Relaxed structures from a DFT study of In at the Σ7 (0001) twist grain boundary in hcp Ru

They can include metastable forms and reference structures, such as a clean host or a free molecule. Learned potentials proposed many of the starting structures, and made any amorphous part.

A slab (InRu251), relaxed in r2SCAN with the first 42 atoms held:
252
Lattice="12.3917 0 0 -6.1959 10.7316 0 0 0 36.44" pbc="T T F"
Ru -0.404 1.616 17.037
Ru 4.999 2.562 17.022
Ru 7.678 3.186 17.038
Ru 5.791 5.193 17.037
Ru -1.197 6.139 17.022
Ru 1.482 6.764 17.038
Ru -0.404 8.771 17.037
Ru 4.999 9.717 17.022
Ru -4.714 10.341 17.038
Ru 4.094 0.047 17.108
Ru 6.776 0.592 17.065
Ru 9.41 1.075 17.054
Ru 2.312 2.092 17.068
Ru 10.29 3.625 17.108
Ru 0.58 4.17 17.065
Ru 3.214 4.652 17.054
Ru 8.508 5.67 17.068
Ru 4.094 7.202 17.108
Ru 6.776 7.747 17.065
Ru -2.982 8.229 17.054
Ru 2.312 9.247 17.068
Ru 2.089 3.521 19.33
Ru 8.285 7.098 19.33
Ru 2.089 10.676 19.33
Ru 5.636 0.456 19.384
Ru 2.968 0.955 19.371
Ru 0.403 1.478 19.4
Ru 10.098 1.994 19.373
Ru 7.394 2.418 19.402
Ru 4.719 3.048 19.416
Ru -0.56 4.034 19.384
Ru 9.164 4.532 19.371
Ru 6.599 5.055 19.4
Ru 3.901 5.571 19.373
Ru 1.198 5.995 19.402
Ru -1.477 6.625 19.416
Ru 5.636 7.611 19.384
Ru 2.968 8.11 19.371
Ru 0.403 8.633 19.4
Ru -2.294 9.148 19.373
Ru -4.998 9.573 19.402
Ru 4.719 10.202 19.416
Ru 8.221 0.067 6.499
Ru 10.876 0.577 6.502
Ru 1.141 1.091 6.502
Ru 3.796 1.602 6.501
Ru 6.453 2.11 6.502
Ru 9.106 2.621 6.501
Ru -0.627 3.132 6.501
Ru 2.026 3.644 6.499
Ru 4.68 4.154 6.503
Ru 7.337 4.668 6.502
Ru -2.4 5.179 6.501
Ru 0.257 5.687 6.503
Ru 2.91 6.198 6.501
Ru 5.569 6.709 6.501
Ru -4.17 7.221 6.499
Ru -1.516 7.731 6.502
Ru 1.141 8.245 6.502
Ru 3.796 8.756 6.501
Ru 6.453 9.264 6.503
Ru -3.286 9.775 6.501
Ru -0.627 10.287 6.501
Ru 4.092 0.067 8.547
Ru 6.747 0.579 8.546
Ru 9.404 1.091 8.545
Ru -0.333 1.6 8.544
Ru 2.323 2.111 8.546
Ru 4.977 2.623 8.543
Ru 7.633 3.134 8.544
Ru -2.103 3.644 8.547
Ru 0.551 4.156 8.546
Ru 3.208 4.668 8.545
Ru 5.862 5.178 8.544
Ru 8.519 5.688 8.546
Ru -1.219 6.2 8.543
Ru 1.437 6.711 8.544
Ru 4.092 7.221 8.547
Ru 6.747 7.733 8.546
Ru -2.988 8.245 8.545
Ru -0.333 8.755 8.544
Ru 2.323 9.265 8.546
Ru 4.977 9.777 8.543
Ru -4.758 10.288 8.544
Ru 8.223 0.066 10.672
Ru 10.878 0.578 10.685
Ru 1.143 1.088 10.683
Ru 3.796 1.598 10.678
Ru 6.452 2.11 10.684
Ru 9.109 2.621 10.679
Ru -0.629 3.133 10.678
Ru 2.027 3.643 10.672
Ru 4.682 4.156 10.686
Ru 7.339 4.665 10.683
Ru -2.4 5.176 10.678
Ru 0.257 5.687 10.684
Ru 2.913 6.198 10.679
Ru 5.567 6.71 10.678
Ru -4.169 7.221 10.672
Ru -1.514 7.733 10.685
Ru 1.143 8.242 10.683
Ru 3.796 8.753 10.678
Ru 6.452 9.264 10.684
Ru -3.283 9.775 10.679
Ru -0.629 10.288 10.678
Ru 4.095 0.064 12.845
Ru 6.751 0.577 12.834
Ru 9.402 1.088 12.836
Ru -0.339 1.599 12.832
Ru 2.325 2.109 12.835
Ru 4.983 2.616 12.83
Ru 7.636 3.14 12.832
Ru -2.101 3.641 12.845
Ru 0.555 4.154 12.834
Ru 3.206 4.665 12.836
Ru 5.857 5.177 12.832
Ru 8.521 5.686 12.835
Ru -1.213 6.193 12.829
Ru 1.44 6.717 12.831
Ru 4.095 7.219 12.845
Ru 6.751 7.731 12.834
Ru -2.99 8.243 12.836
Ru -0.339 8.754 12.832
Ru 2.325 9.263 12.836
Ru 4.983 9.77 12.83
Ru -4.755 10.294 12.832
Ru 8.223 0.06 14.925
Ru 2.027 3.637 14.925
Ru 8.223 7.214 14.925
Ru 10.869 0.562 14.965
Ru 1.133 1.104 14.961
Ru 3.792 1.589 14.96
Ru 6.475 2.107 14.961
Ru 9.115 2.618 14.968
Ru -0.623 3.142 14.961
Ru 4.674 4.139 14.966
Ru 7.329 4.681 14.961
Ru -2.404 5.166 14.96
Ru 0.279 5.684 14.961
Ru 2.919 6.195 14.969
Ru 5.573 6.719 14.961
Ru -1.522 7.717 14.966
Ru 1.133 8.259 14.961
Ru 3.792 8.743 14.961
Ru 6.475 9.261 14.961
Ru -3.277 9.773 14.968
Ru -0.623 10.296 14.961
Ru 1.523 0.43 21.475
Ru 11.257 0.978 21.475
Ru 8.607 1.467 21.48
Ru 5.92 1.977 21.473
Ru 3.272 2.489 21.477
Ru 0.629 3.007 21.484
Ru 10.359 3.514 21.512
Ru 7.72 4.007 21.478
Ru 5.062 4.555 21.475
Ru 2.408 5.045 21.475
Ru -0.274 5.556 21.471
Ru -2.925 6.067 21.476
Ru 6.825 6.585 21.47
Ru 4.162 7.091 21.514
Ru 1.522 7.582 21.48
Ru -1.133 8.132 21.478
Ru -3.788 8.622 21.477
Ru 5.921 9.132 21.471
Ru 3.271 9.646 21.479
Ru 0.629 10.163 21.469
Ru -2.035 10.671 21.517
Ru 5.643 0.444 23.603
Ru 2.988 0.96 23.617
Ru 0.342 1.467 23.606
Ru 10.071 1.981 23.617
Ru 7.411 2.484 23.607
Ru 4.756 3.006 23.607
Ru 2.102 3.515 23.591
Ru -0.552 4.021 23.602
Ru 9.185 4.535 23.6
Ru 6.537 5.043 23.605
Ru 3.872 5.558 23.603
Ru 1.215 6.06 23.622
Ru -1.439 6.586 23.607
Ru -4.093 7.091 23.592
Ru 5.643 7.599 23.601
Ru 2.988 8.113 23.603
Ru 0.341 8.62 23.608
Ru -2.322 9.135 23.604
Ru -4.98 9.639 23.605
Ru 4.754 10.162 23.608
Ru 2.103 10.669 23.594
Ru 1.51 0.448 25.754
Ru 11.249 0.956 25.755
Ru 8.599 1.468 25.767
Ru 5.937 1.977 25.752
Ru 3.281 2.493 25.761
Ru 0.627 3.003 25.776
Ru -2.027 3.515 25.766
Ru 7.71 4.024 25.752
Ru 5.051 4.534 25.754
Ru 2.399 5.042 25.76
Ru -0.26 5.554 25.754
Ru -2.915 6.067 25.76
Ru 6.823 6.58 25.756
Ru 4.166 7.088 25.764
Ru 1.509 7.597 25.763
Ru -1.143 8.112 25.754
Ru -3.799 8.623 25.757
Ru 5.939 9.133 25.753
Ru 3.28 9.646 25.76
Ru 0.627 10.157 25.759
Ru -2.032 10.671 25.774
Ru 5.644 0.443 27.893
Ru 2.982 0.962 27.905
Ru 0.336 1.481 27.869
Ru 10.076 1.98 27.904
Ru 7.413 2.489 27.888
Ru 4.767 3.002 27.892
Ru 2.09 3.508 27.867
Ru -0.541 4.014 27.869
Ru 9.179 4.536 27.888
Ru 6.533 5.046 27.887
Ru 3.876 5.559 27.889
Ru 1.216 6.06 27.907
Ru -1.442 6.584 27.892
Ru -4.096 7.092 27.884
Ru 5.643 7.596 27.887
Ru 2.987 8.113 27.887
Ru 0.335 8.624 27.894
Ru -2.322 9.132 27.888
Ru -4.977 9.639 27.89
Ru 4.756 10.148 27.892
Ru 2.101 10.668 27.89
Ru 8.616 1.471 29.946
Ru 5.911 1.965 29.935
Ru 7.733 4.023 29.934
Ru 5.045 4.548 29.929
Ru -2.919 6.053 29.931
Ru 6.822 6.577 29.936
Ru 4.155 7.068 29.937
Ru 1.501 7.58 29.945
Ru -1.118 8.098 29.936
Ru -3.81 8.646 29.936
Ru 5.952 9.135 29.928
Ru 3.286 9.676 29.936
Ru 0.626 10.157 29.935
Ru -2.041 10.686 29.948
Ru 1.54 0.367 29.952
Ru 11.191 0.894 29.953
Ru 3.369 2.476 29.955
Ru 10.28 3.527 29.954
Ru 2.453 5.108 29.954
Ru -0.287 5.64 29.954
In 0.627 3.002 30.486
